Calculated properties

We ran r2SCAN-D4//ωB97X-D3(BJ) on an intermediate of the gas-phase silylation Cu(dmap)2 + SiH2Cl2 → Cu(SiHCl2)(dmap) + Hdmap (doublet, whose only reacting bonds are the old Cu-O and the new H-O; Hdmap: 1-dimethylamino-2-propanol, dmap: 1-dimethylamino-2-propoxide) (remark: not checked against measurements) and found that its enthalpy at 298 K relative to the separated reactants is 43.9 kJ/mol. When SiClN(CH3)2* dissociation to SiN(CH3)2* and Cl* on NiSi(010) with mixed Ni/Si termination (indexed with b < a < c) is calculated with r2SCAN+rVV10//rev-vdW-DF2 (remark: not checked against measurements), the reaction energy (each species adsorbed separately) is 0.07 eV. We ran r2SCAN on Be on the Al site adjacent to a N vacancy in AlN (aluminum nitride) (charge 0) (remark: such values missed their lab check) and found that its initial-state N 1s binding-energy shift from the perfect crystal (mean over 3 atoms 2.2 Å from the defect's centre) is -0.16 eV, its initial-state N 1s binding-energy shift from the perfect crystal (one atom 2.9 Å from the defect's centre) is 0.06 eV, its initial-state N 1s binding-energy shift from the perfect crystal (mean over 2 atoms 3.3 Å from the defect's centre) is 0.13 eV and its initial-state N 1s binding-energy shift from the perfect crystal (mean over 2 atoms 3.8 Å from the defect's centre) is 0.15 eV. We ran ωB97M-V/SMD//B3LYP-D4 on N(CH3)4⁺-assisted Si–N cleavage by aqueous OH⁻ in the Si(CH3)3-NHSiH3 model of SiCN (3 further explicit waters, etchant at 1 mol/L, its parts already together, associative path) (remark: this method missed its lab check; ωB97M-V's Si-N barriers are far below those from measured etch rates) and found that its Gibbs energy barrier at 25 °C (largest rise from the reactants or any minimum reached first) is 88.7 kJ/mol and its log10 of the Eyring rate per bond in s⁻¹ (25 °C, 1 mol/L of preassociated etchant) is -2.8. When an O atom (bonded to 1 In, 2 Ga and 1 Zn; 3.20 Å from the defect) at interstitial H (charge -1; as a hydroxyl; nearest metals Ga at 2.5 Å, Ga at 2.6 Å, In at 2.8 Å, Ga at 2.8 Å and Ga at 3.6 Å) in amorphous mixed oxide of indium, gallium and zinc in the atomic proportions 1:4:1 is calculated with LAK on r2SCAN geometries (remark: such values missed their lab check; a learned potential made the glass; metals trap two of the electrons, and in HSE06 such forms are almost never as stable as charge +1), the quadrupole coupling C_Q of ¹⁷O is -1.89 MHz. When Sb on Hf's site in HfSiO4 (I41/amd) (charge 0, spin 1/2, about D2d symmetry, nucleus: Sb with 8 O at 2.15 to 2.32 Å, part of the defect and with the most spin) is calculated with PBEsol on HSE06 geometries (remark: this charge is never the stable one; the isotropic part lacks core polarization; in a test radical the isotropic part was over 25% off the all-electron value), the isotropic ¹²¹Sb hyperfine coupling a is 18730 MHz and the axial ¹²¹Sb hyperfine coupling b (A∥ = a + 2b) is 3.24 MHz. We ran PBE0-D3(BJ)/SMD//B3LYP-D4 on the aqueous cleavage of the Ge-O bond of Ge(OH)3-OGe(OH)3 (a cluster model of GeO2) by HF2⁻ (6 further explicit waters, etchant at 1 mol/L, associative path) (remark: this method missed its lab check) and found that its Gibbs energy of the reactant complex relative to the separated reactants (25 °C) is -0.4 kJ/mol, its Gibbs energy of the first transition state relative to the separated reactants (Ge-F forms, 25 °C) is 15.5 kJ/mol, its Gibbs energy of the first intermediate relative to the separated reactants (adduct, 25 °C) is 3.2 kJ/mol, its Gibbs energy of the second transition state relative to the separated reactants (H transfer, 25 °C) is 9.8 kJ/mol, its Gibbs energy of the second intermediate relative to the separated reactants (adduct, 25 °C) is 11.6 kJ/mol and its Gibbs energy of the product complex relative to the separated reactants (25 °C) is -18.9 kJ/mol. We ran LDA on r2SCAN+rVV10 geometries on a polar o-phase (Pca21) ZrO2 (111) film with 5 layers of metal ions and vacuum on both sides (polar axis c, at -1.5% biaxial strain, with 1 × (OH⁻ added on the positive face and H⁺ added on the negative face) per 44 Å² cell) (remark: not checked against measurements; the bare film is only metastable) and found that its energy change from the bare film (per pair of charges put on the faces, taking up H2O, negative if favorable) is -2.730 eV. We ran PBE0-D3(BJ) on r2SCAN+rVV10 geometries on the reaction Se-Se + CH3OH → Se-OCH3 + H-Se of one molecule with one Se-Se bond in GeSe2 glass (at one 2.34 Å bond picked as typical, with the attacked Se bonded to 1 Se and 1 Ge, and the leaving Se to 1 Se and 1 Ge at an angle of 98° to the bond) (remark: the same calculation in r2SCAN+rVV10 missed its lab check on reaction energies; a learned potential made the glass; counted from a lower form of the glass) and found that its reaction energy (from the free gas and the empty glass, negative if favourable) is 1.05 eV. When Ag on the Si site in TiSi (titanium silicide) (#62) is calculated with PBEsol on r2SCAN geometries (remark: not checked against measurements), the solution energy (against bulk Ag and bulk Si) is 2.54 eV. When the reaction Ru(C6H6)(chd)* → Ru(chd)* + C6H6* on Al-terminated RuAl(100) precovered with 6.2 CH3 per nm² (1.61 nm² cell, chd: 1,3-cyclohexadiene) is calculated with RPBE//rev-vdW-DF2, the energy of the transition state relative to the gas-phase reactant is 3.40 eV. When gaseous Cr(PF3)3 (name: tris(trifluorophosphine)chromium) is calculated with G0W0@ωB97X-D3(BJ)//ωB97X-D3(BJ) (remark: not checked against measurements; a ground state's spin is unsure), the binding energy of occupied level 1 (counted from the highest, with levels of like energy grouped) is 6.8 eV, the binding energy of occupied level 2 (counted from the highest, with levels of like energy grouped) is 7.3 eV, the binding energy of occupied level 3 (counted from the highest, with levels of like energy grouped) is 8.4 eV, the binding energy of occupied level 4 (counted from the highest, with levels of like energy grouped) is 8.6 eV, the binding energy of occupied level 5 (counted from the highest, with levels of like energy grouped) is 8.8 eV and the binding energy of occupied level 6 (counted from the highest, with levels of like energy grouped) is 12.4 eV. We ran DD-RSH-CAM on Pd on the As site in As2Se3 (#12) (on the 4i site with 3 Se neighbours at a mean 2.47 Å) (remark: a charge may not be stable; this method missed its lab check) and found that its lowest stable charge is -3 e. We ran RPBE at r2SCAN's lattice on B on the Si site adjacent to O on the C site in 4H-SiC (4H polytype, charge 0, Cs symmetry) and found that its mean distance from B to 3 C neighbours (for the defect's B) is 1.643 Å and its mean distance from O to 3 Si neighbours (for the defect's O) is 1.857 Å. We ran PBEsol on r2SCAN geometries on beryllium impurity atoms dissolved in NbN (niobium nitride) (#187) (rich limits set by the pure elements or spontaneous vacancies, ignoring other compounds) (remark: not checked against measurements) and found that its equilibrium activation energy of diffusion as an interstitial, from its most stable site (Nb-rich) is 4.85 eV and its equilibrium activation energy of diffusion as an interstitial, from its most stable site (N-rich) is 6.24 eV. We ran r2SCAN ΔSCF on r2SCAN+rVV10 geometries on a C atom (in C3H8AlO2; bonded to H, O and 2 C) of the adsorbed product of the step O-AlMe(OiPr)* + H2O → O-Al(OH)(OiPr)* + CH4 (earlier: AlMe2(OiPr) monomer binds at O-H and loses Me as CH4) on hydroxylated m-HfO2(-111) slab with 2.3 singly coordinated and 2.3 bridge-bonded OH groups per nm² of surface (coverage 0.76 per nm²) (remark: its lab check passed, but had no case like this; the product may have lower forms) and found that its core-level C 1s binding energy (from the vacuum level of the adsorbate-free surface, calibrated to one measured line) is 291.59 eV. We ran r2SCAN with half a core hole on an O atom (neighbours In at 2.10 Å (which has 4 O), In at 2.17 Å (5 O), In at 2.24 Å (6 O), In at 2.41 Å (5 O); 2.57 Å from the defect) at an O vacancy (charge +2; the missing O was bonded to 3 In; nearest metals In at 2.2 Å, In at 2.4 Å, In at 2.6 Å, In at 3.0 Å and In at 3.4 Å) in In2O3 in the amorphous phase (1 eV broadening, energy scale calibrated to ZnO's measured peak) (remark: such values missed their lab check; a learned potential made the glass) and found that its onset of the O K-edge absorption (where the cross-section reaches 0.25 Mb) is 531.29 eV, its centroid of the O K-edge absorption (over 528 to 548 eV) is 537.80 eV and its peak energy of the O K-edge absorption (the only peak) is 533.9 eV. When a free-standing (11-20) film of 10 cation layers cut from α (corundum, R-3c) Ga2O3 (indexed on a 5.0 × 5.0 × 13.4 Å cell, bare) is calculated with one-shot HSE06 on r2SCAN+rVV10 orbitals and geometries (remark: not checked against measurements), the surface energy (mean of both faces) is 1.42 J/m², the energy relative to the bulk β (C2/m) phase is 244.4 meV per cation and the energy of the crystal that it was cut from relative to the bulk β (C2/m) phase is 72.4 meV per cation. When the gas-phase TS for protolytic formation of IrI(CO)3 from IrCl(CO)3 and HI with release of HCl (singlet path) is calculated with ωB97X-D3(BJ), the H-Cl distance (forming bond) is 1.49 Å and the H-Cl Mayer bond order (forming bond) is 0.54. When interstitial Cl in Si (charge 0, spin 1/2, about C2 symmetry, nucleus: Si with 4 Si at 2.33 to 2.36 Å, 5.51 Å from the atom with the most spin, mean of 4 alike) is calculated with HSE06 (remark: the cell is far too small for this state; sensitive to the k-mesh), the net spin on the atom (in its Voronoi cell) is 0.006 electrons and the net s spin on the atom (in its PAW sphere) is 0.002 electrons. We ran r2SCAN molecular dynamics on one impact of a neutral 25 eV Ar atom on Cl-terminated Ge(100)-(2×1) (one Cl per dimer atom) (incident along the normal, aimed at a point 0.1 Å from the highest Ge atom, on a line that passes 0.70 Å from Cl 2.0 Å above the top and 0.10 Å from Ge at the top, slab at 0 K) (remark: one trajectory, not a mean) and found that its greatest depth of the Ar (below the host's highest atom, negative above it) is -2.27 Å, its closest approach of the projectile to any Cl atom is 1.66 Å, its closest approach of the projectile to any Ge atom is 2.63 Å, its greatest recoil energy of any of the slab's Ge atoms is 2.09 eV and its greatest recoil energy of any of the slab's Cl atoms is 16.31 eV. When the gas-phase ligand exchange RuOF4 + AlI3 → RuOF3I + AlFI2 is calculated with transition-state theory with Eckart tunneling on ωB97M-V//ωB97X-D3(BJ) (remark: not checked against measurements; in ωB97M-V at 300 °C it's limited by collisions, so only an upper bound; overstated, as the saddle lies below the reactants), the log10 of the reaction probability per collision (100 °C, high-pressure limit) is 0.0, the log10 of the reaction probability per collision (200 °C, high-pressure limit) is 0.0, the log10 of the reaction probability per collision (300 °C, high-pressure limit) is 0.0 and the log10 of the reaction probability per collision (400 °C, high-pressure limit) is 0.0. When Nb on the Sn site adjacent to Zn on the Sn site in rutile SnO2 (charge +1, spin 1, about C1 symmetry, nucleus: Nb with 6 O at 1.83 to 2.10 Å, part of the defect, 4.89 Å from the atom with the most spin) is calculated with HSE06, the net spin on the atom (in its Voronoi cell) is -0.002 electrons and the net d spin on the atom (in its PAW sphere) is -0.002 electrons. When W on the Ga site in InGaZnO4 (indium gallium zinc oxide) (#10) (Ga and Zn ordered in rows, charge +2, spin 1/2, about Cs symmetry, nucleus: O with 1 W at 1.93 Å and 3 In at 2.29 to 2.32 Å, 1.93 Å from the atom with the most spin) is calculated with r2SCAN on HSE06 geometries (remark: sensitive to the k-mesh; in a test radical the isotropic part was over 25% off the all-electron value), the isotropic ¹⁷O hyperfine coupling a is -8.42 MHz and the axial ¹⁷O hyperfine coupling b (A∥ = a + 2b) is -8.57 MHz.